SiGe2C in P-6m2, hexagonal / PET-OMAD-S (machine-learned potential) / ΔH_f: 0.22 eV per atom
YTi2NbO8 in I-4 / DFT-r2SCAN (remark: doubtful: it includes the strain energy of another functional's geometry) / ΔH_f: -3.28 eV per atom
LuNiP (lutetium nickel phosphide) in F-43m, cubic / PET-OMat-S+D3(BJ) (machine-learned potential) / bulk modulus K: 139 GPa
Li2FeGe2O6 in Fdd2 / DFT-r2SCAN / magnetic moment per atom: 0.36 μB per atom
RbFeMo2O8 in P-3m1, -1.5% uniaxial strain along [1-100] / PET-OMat-S (machine-learned potential) (remark: doubtful: it relaxed to a cell whose proportions differ from the given one's by over 8%) / E_strain: -0.181 meV/atom / uniaxial tensile stress (negative in compression): 0.631 GPa
ordered Ta0.5Nb0.5Bi in Imm2, orthorhombic / DFT (LDA) / bulk modulus K: 133 GPa
cubic CsO4Cl in F-43m, +2.4% biaxial strain in the (001) plane / DFT-PBE / E_strain: 0.729 meV/atom / average in-plane stress (σ_xx + σ_yy)/2 (tensile > 0): 0.450 GPa
Ti-Ta-Co compound TiTa3Co8 in P-4m2, tetragonal, -3% isotropic strain within the (001) plane / PET-OMat-S (machine-learned potential) / E_strain: 26.49 meV/atom / average in-plane stress (σ_xx + σ_yy)/2 (tensile > 0): -11.77 GPa
HfNbAlC (hafnium niobium aluminum carbide) in P-6m2, hexagonal / SCAN / density of states within about 0.4 eV of the Fermi energy: 0.350 states/eV per atom
HfTiO4 in P2/c / SevenNet-l3i5+D3(BJ) (machine-learned potential) / volume per atom: 12.8 Å³ per atom
SnMgO2 in P4mm / PET-OMAD-S+D3(BJ) (machine-learned potential) / volume per atom: 15.7 Å³ per atom
Ba2NF in P-3m1, trigonal, +4.5% isotropic strain within the (0001) plane / DFT-PBE / cell length a: 4.092 Å / length of lattice vector c: 6.866 Å / volumetric mass density: 5.130 g cm⁻³ / mean distance to the closest neighbouring atom: 2.866 Å / smallest first-neighbour distance of fluorine: 3.042 Å / longest F bond length in the first coordination shell: 3.042 Å